1. p(2×2)-reconstructed Si(100) slab (initially adsorbate-free, tilted dimers) with HCl added at an areal density of 1.7 nm⁻², recoil ejection of SiCl from the surface, COM kick to SiCl along the outward normal, 3 Si-Si bonds to slab, group's Si at depth 1.94 Å from topmost atom, A_cell = 1.18 nm², T = 0 K: r²SCAN mean Si-Si anchoring bond length, pre-kick 2.38 Å, r(Si–Cl) within the group, before the kick 2.07 Å, total Bader charge of the group before recoil -0.08 e